Relaxed structures from a DFT study of Si (P63/mmc); hexagonal-diamond structure, in shear on (10-10) along [-12-10]

They can include metastable forms, forms that only their symmetry keeps from distorting, and reference structures, such as a clean host or a free molecule. Many lattices were held, and may come from another functional.

The crystal (Si), relaxed in r2SCAN with its shear strain held at 1.4% and its other strains free:
{"group": "P2_1/m", "cell": {"a": 3.806, "b": 6.337, "c": 3.829, "beta": 119.39}, "sites": [["Si", "4f", 0.3333, 0.5631, 0.6678]]}

The crystal (Si), relaxed in r2SCAN with its shear strain held at 3.5% and its other strains free:
{"group": "P2_1/m", "cell": {"a": 3.774, "b": 6.336, "c": 3.827, "beta": 118.44}, "sites": [["Si", "4f", 0.333, 0.563, 0.6694]]}

The crystal (Si), relaxed in r2SCAN with its shear strain held at 7% and its other strains free:
{"group": "P2_1/m", "cell": {"a": 3.725, "b": 6.332, "c": 3.818, "beta": 116.76}, "sites": [["Si", "4f", 0.332, 0.563, 0.6719]]}

The crystal (Si), relaxed in r2SCAN with its shear strain held at 10.5% and its other strains free:
{"group": "P2_1/m", "cell": {"a": 3.682, "b": 6.322, "c": 3.805, "beta": 114.97}, "sites": [["Si", "4f", 0.3303, 0.5629, 0.6747]]}

The crystal (Si), relaxed in r2SCAN with its shear strain held at 14% and its other strains free:
{"group": "P2_1/m", "cell": {"a": 3.643, "b": 6.309, "c": 3.787, "beta": 113.1}, "sites": [["Si", "4f", 0.328, 0.5628, 0.6777]]}

The crystal (Si), relaxed in r2SCAN with its shear strain held at 17.5% and its other strains free:
{"group": "P2_1/m", "cell": {"a": 3.607, "b": 6.293, "c": 3.767, "beta": 111.18}, "sites": [["Si", "4f", 0.3255, 0.5626, 0.6809]]}

The crystal (Si), relaxed in r2SCAN with its shear strain held at 21% and its other strains free:
{"group": "P2_1/m", "cell": {"a": 3.571, "b": 6.275, "c": 3.748, "beta": 109.25}, "sites": [["Si", "4f", 0.3228, 0.5625, 0.6849]]}

The crystal (Si), relaxed in r2SCAN with its shear strain held at 28% and its other strains free:
{"group": "P2_1/m", "cell": {"a": 3.497, "b": 6.24, "c": 3.71, "beta": 105.36}, "sites": [["Si", "4f", 0.3169, 0.5621, 0.6943]]}

The crystal (Si), relaxed in r2SCAN with its shear strain held at 31.5% and its other strains free:
{"group": "P2_1/m", "cell": {"a": 3.455, "b": 6.227, "c": 3.688, "beta": 103.38}, "sites": [["Si", "4f", 0.3132, 0.562, 0.7004]]}

The crystal (Si), relaxed in r2SCAN with its shear strain held at 24.5% and its other strains free:
{"group": "P2_1/m", "cell": {"a": 3.535, "b": 6.255, "c": 3.729, "beta": 107.32}, "sites": [["Si", "4f", 0.3201, 0.5623, 0.6895]]}

The crystal (Si), relaxed in PBEsol with its shear strain held at 1.4% and its other strains free:
{"group": "P2_1/m", "cell": {"a": 3.804, "b": 6.327, "c": 3.826, "beta": 119.39}, "sites": [["Si", "4f", 0.3333, 0.563, 0.6679]]}

The crystal (Si), relaxed in PBEsol with its shear strain held at 3.5% and its other strains free:
{"group": "P2_1/m", "cell": {"a": 3.772, "b": 6.325, "c": 3.823, "beta": 118.43}, "sites": [["Si", "4f", 0.3329, 0.563, 0.6696]]}

The crystal (Si), relaxed in PBEsol with its shear strain held at 7% and its other strains free:
{"group": "P2_1/m", "cell": {"a": 3.723, "b": 6.318, "c": 3.813, "beta": 116.73}, "sites": [["Si", "4f", 0.3318, 0.5629, 0.6725]]}

The crystal (Si), relaxed in PBEsol with its shear strain held at 10.5% and its other strains free:
{"group": "P2_1/m", "cell": {"a": 3.679, "b": 6.307, "c": 3.797, "beta": 114.93}, "sites": [["Si", "4f", 0.3298, 0.5628, 0.6756]]}

The crystal (Si), relaxed in PBEsol with its shear strain held at 14% and its other strains free:
{"group": "P2_1/m", "cell": {"a": 3.638, "b": 6.293, "c": 3.777, "beta": 113.05}, "sites": [["Si", "4f", 0.3274, 0.5627, 0.6789]]}

The crystal (Si), relaxed in PBEsol with its shear strain held at 17.5% and its other strains free:
{"group": "P2_1/m", "cell": {"a": 3.599, "b": 6.276, "c": 3.758, "beta": 111.16}, "sites": [["Si", "4f", 0.3247, 0.5626, 0.6827]]}

The crystal (Si), relaxed in PBEsol with its shear strain held at 24.5% and its other strains free:
{"group": "P2_1/m", "cell": {"a": 3.52, "b": 6.236, "c": 3.715, "beta": 107.28}, "sites": [["Si", "4f", 0.3182, 0.5621, 0.6918]]}

The crystal (Si), relaxed in PBEsol with its shear strain held at 28% and its other strains free:
{"group": "P2_1/m", "cell": {"a": 3.475, "b": 6.218, "c": 3.694, "beta": 105.33}, "sites": [["Si", "4f", 0.3144, 0.5619, 0.6974]]}

The crystal (Si), relaxed in PBEsol with its shear strain held at 21% and its other strains free:
{"group": "P2_1/m", "cell": {"a": 3.56, "b": 6.254, "c": 3.736, "beta": 109.22}, "sites": [["Si", "4f", 0.3217, 0.5623, 0.6871]]}

The crystal (Si), relaxed in RPBE with its shear strain held at 1.4% and its other strains free:
{"group": "P2_1/m", "cell": {"a": 3.849, "b": 6.395, "c": 3.871, "beta": 119.38}, "sites": [["Si", "4f", 0.3332, 0.5629, 0.6677]]}

The crystal (Si), relaxed in RPBE with its shear strain held at 3.5% and its other strains free:
{"group": "P2_1/m", "cell": {"a": 3.816, "b": 6.395, "c": 3.869, "beta": 118.44}, "sites": [["Si", "4f", 0.333, 0.5629, 0.6693]]}

The crystal (Si), relaxed in RPBE with its shear strain held at 7% and its other strains free:
{"group": "P2_1/m", "cell": {"a": 3.766, "b": 6.39, "c": 3.861, "beta": 116.76}, "sites": [["Si", "4f", 0.332, 0.5628, 0.6719]]}

The crystal (Si), relaxed in RPBE with its shear strain held at 10.5% and its other strains free:
{"group": "P2_1/m", "cell": {"a": 3.722, "b": 6.381, "c": 3.847, "beta": 114.97}, "sites": [["Si", "4f", 0.3304, 0.5627, 0.6747]]}

The crystal (Si), relaxed in RPBE with its shear strain held at 14% and its other strains free:
{"group": "P2_1/m", "cell": {"a": 3.682, "b": 6.368, "c": 3.827, "beta": 113.1}, "sites": [["Si", "4f", 0.3281, 0.5626, 0.6776]]}

The crystal (Si), relaxed in RPBE with its shear strain held at 17.5% and its other strains free:
{"group": "P2_1/m", "cell": {"a": 3.644, "b": 6.353, "c": 3.807, "beta": 111.18}, "sites": [["Si", "4f", 0.3254, 0.5625, 0.681]]}

The crystal (Si), relaxed in RPBE with its shear strain held at 21% and its other strains free:
{"group": "P2_1/m", "cell": {"a": 3.606, "b": 6.335, "c": 3.786, "beta": 109.25}, "sites": [["Si", "4f", 0.3227, 0.5624, 0.6851]]}

The crystal (Si), relaxed in RPBE with its shear strain held at 28% and its other strains free:
{"group": "P2_1/m", "cell": {"a": 3.524, "b": 6.302, "c": 3.743, "beta": 105.34}, "sites": [["Si", "4f", 0.3165, 0.5621, 0.6952]]}

The crystal (Si), relaxed in RPBE with its shear strain held at 24.5% and its other strains free:
{"group": "P2_1/m", "cell": {"a": 3.566, "b": 6.316, "c": 3.764, "beta": 107.3}, "sites": [["Si", "4f", 0.3198, 0.5623, 0.6899]]}
